CoPd<sub>3</sub>Si<sub>4</sub> in P4mm by PBEsol → DOS near E<sub>F</sub> (about ±0.2 eV) 0.245 states/eV per atom
MoP in P-6m2, external pressure of 2.5 GPa by TPSS → DOS near E<sub>F</sub> (about ±0.2 eV) 0.375 states/eV per atom, average band velocity magnitude at E<sub>F</sub> 6.410 10⁵ m/s
L12 Cu<sub>3</sub>Al in Pm-3m by PBE → DOS near E<sub>F</sub> (about ±0.2 eV) 0.304 states/eV per atom, average band velocity magnitude at E<sub>F</sub> 10.71 10⁵ m/s, isotropic shear modulus μ (Hill approximation) 46.10 GPa, E<sub>VRH</sub> 123.9 GPa, elastic stiffness constant C<sub>11</sub> 156.2 GPa, elastic stiffness constant C<sub>12</sub> 119.6 GPa; vs measured: Cu3Al (bcc, Im-3m): Young's modulus 81.4 GPa (polycrystal, 873 K)
HgHfNSb in P3m1 by PBEsol (remark: doubtful) → DOS near E<sub>F</sub> (about ±0.2 eV) 0.185 states/eV per atom
PtNi<sub>3</sub>GeSi<sub>3</sub> in Pm, (010) plane strained biaxially by +2.4%, remaining dimensions unchanged by LDA → DOS near E<sub>F</sub> (about ±0.2 eV) 0.348 states/eV per atom
MoSiC<sub>2</sub> in P6<sub>3</sub>mc by revTPSS → DOS near E<sub>F</sub> (about ±0.2 eV) 0.444 states/eV per atom
CoPdGe in P4/nmm by MS2 → DOS near E<sub>F</sub> (about ±0.2 eV) 0.328 states/eV per atom, spin polarization ratio near the Fermi energy -48.30 %, largest on-site spin moment 1.023 μ_B
ReTaAs<sub>3</sub> in Cm, +1% isotropic strain within the (100) plane by PBEsol → DOS near E<sub>F</sub> (about ±0.2 eV) 0.372 states/eV per atom, E<sub>strain</sub> 3.033 meV atom⁻¹, average in-plane normal stress (+ tensile, − compressive) 2.807 GPa
L11 PtCo in R-3m by optB88-vdW → DOS near E<sub>F</sub> (about ±0.2 eV) 1.122 states/eV per atom, average band velocity magnitude at E<sub>F</sub> 3.726 10⁵ m/s, spin polarization ratio near the Fermi energy -67.01 %, largest on-site spin moment 1.852 μ_B; vs measured: PtCo (CuAuI type, P4/mmm): ordered moment 1.6 μB (for Co, atomically ordered)
TiTaCo6 in P4/mmm, +1.12% shear strain between [110] and [001] by LDA → DOS near E<sub>F</sub> (about ±0.2 eV) 1.115 states/eV per atom, E<sub>strain</sub> 0.815 meV atom⁻¹, shear stress component 2.108 GPa
Y2Co2O3S3 in P-4m2 by PBE+U → DOS near E<sub>F</sub> (about ±0.2 eV) 0.273 states/eV per atom, spin polarization ratio near the Fermi energy 54.73 %, largest on-site spin moment 2.057 μ_B
WMoS<sub>6</sub> in Amm2, +4.5% isotropic strain within the (001) plane by rVV10 → DOS near E<sub>F</sub> (about ±0.2 eV) 0.291 states/eV per atom, E<sub>strain</sub> 18.15 meV atom⁻¹, average in-plane normal stress (+ tensile, − compressive) 2.765 GPa
TiNb<sub>2</sub>N<sub>3</sub> in I4/mmm by rSCAN → DOS near E<sub>F</sub> (about ±0.2 eV) 0.466 states/eV per atom
Al<sub>3</sub>Co<sub>4</sub> in R-3m, keeping the Fe<sub>3</sub>Co<sub>4</sub> lattice by LDA → DOS near E<sub>F</sub> (about ±0.2 eV) 0.877 states/eV per atom, spin polarization ratio near the Fermi energy 3.69 %, largest on-site spin moment 0.471 μ_B
ZrVN<sub>2</sub> in P4/mmm by WC → DOS near E<sub>F</sub> (about ±0.2 eV) 0.724 states/eV per atom, average band velocity magnitude at E<sub>F</sub> 4.059 10⁵ m/s
Ag<sub>6</sub>ZnSn in Pmm2, external pressure of 10 GPa by PW91 → DOS near E<sub>F</sub> (about ±0.2 eV) 0.313 states/eV per atom
WPtSe4 in P-3m1 by LDA (remark: doubtful) → DOS near E<sub>F</sub> (about ±0.2 eV) 0.203 states/eV per atom
AuCuSn<sub>2</sub> in P-3m1, +1.2% [0001] uniaxial strain by PBEsol+SOC → DOS near E<sub>F</sub> (about ±0.2 eV) 0.324 states/eV per atom, average band velocity magnitude at E<sub>F</sub> 11.14 10⁵ m/s
NiPtCuAl in F-43m by WC → DOS near E<sub>F</sub> (about ±0.2 eV) 0.502 states/eV per atom, average band velocity magnitude at E<sub>F</sub> 6.394 10⁵ m/s
HfZr<sub>3</sub>N<sub>4</sub> in Pm-3m by WC → DOS near E<sub>F</sub> (about ±0.2 eV) 0.320 states/eV per atom
Cu3Au-type VPt<sub>3</sub> by PBE → DOS near E<sub>F</sub> (about ±0.2 eV) 1.063 states/eV per atom, average band velocity magnitude at E<sub>F</sub> 2.666 10⁵ m/s, spin polarization ratio near the Fermi energy 72.44 %, largest on-site spin moment 1.410 μ_B; vs measured: VPt3 (phase not stated): ordered moment 1 μB (for V, 1.7 K, atomically ordered)
SnSi<sub>3</sub>C<sub>2</sub>Ge<sub>2</sub> in P3m1 by WC → DOS near E<sub>F</sub> (about ±0.2 eV) 0.091 states/eV per atom
Ag<sub>3</sub>Cu<sub>3</sub>Sn<sub>2</sub> in Pm, (001) plane strained biaxially by +2%, remaining dimensions unchanged by PBE → DOS near E<sub>F</sub> (about ±0.2 eV) 0.275 states/eV per atom, E<sub>strain</sub> 7.212 meV atom⁻¹, average in-plane normal stress (+ tensile, − compressive) 3.353 GPa
EuGe2-type CaSi<sub>2</sub>, -0.75% isotropic strain within the (11-20) plane by WC → DOS near E<sub>F</sub> (about ±0.2 eV) 0.200 states/eV per atom, average band velocity magnitude at E<sub>F</sub> 6.458 10⁵ m/s
PdFe in Pm-3m by WC (remark: not the ground state) → DOS near E<sub>F</sub> (about ±0.2 eV) 1.433 states/eV per atom, average band velocity magnitude at E<sub>F</sub> 2.858 10⁵ m/s, spin polarization ratio near the Fermi energy -83.29 %, largest on-site spin moment 3.015 μ_B; vs measured: PdFe (CuAu type, P4/mmm): ordered moment 2.9 μB (for Fe, ordered state)
hcp Ta in P63/mmc by PBE → DOS near E<sub>F</sub> (about ±0.2 eV) 1.287 states/eV per atom, average band velocity magnitude at E<sub>F</sub> 4.816 10⁵ m/s
Cs-I, -2.4% [001] uniaxial strain by r2SCAN+rVV10 → DOS near E<sub>F</sub> (about ±0.2 eV) 1.176 states/eV per atom, average band velocity magnitude at E<sub>F</sub> 6.172 10⁵ m/s
Sn2Cd2Se3Te in Pmmm by TPSS → DOS near E<sub>F</sub> (about ±0.2 eV) 0.176 states/eV per atom
MnCoGa<sub>2</sub> in P4/mmm by PBEsol → DOS near E<sub>F</sub> (about ±0.2 eV) 0.445 states/eV per atom, average band velocity magnitude at E<sub>F</sub> 4.251 10⁵ m/s, spin polarization ratio near the Fermi energy -16.49 %, largest on-site spin moment 2.356 μ_B
HfCoSi in F-43m by LDA → DOS near E<sub>F</sub> (about ±0.2 eV) 1.721 states/eV per atom, average band velocity magnitude at E<sub>F</sub> 1.646 10⁵ m/s, spin polarization ratio near the Fermi energy -9.17 %, largest on-site spin moment 0.204 μ_B
B2 ScRu in Pm-3m by PBE → DOS near E<sub>F</sub> (about ±0.2 eV) 0.939 states/eV per atom, average band velocity magnitude at E<sub>F</sub> 5.127 10⁵ m/s
GeHf2C2Sn in P3m1 by LDA → DOS near E<sub>F</sub> (about ±0.2 eV) 0.339 states/eV per atom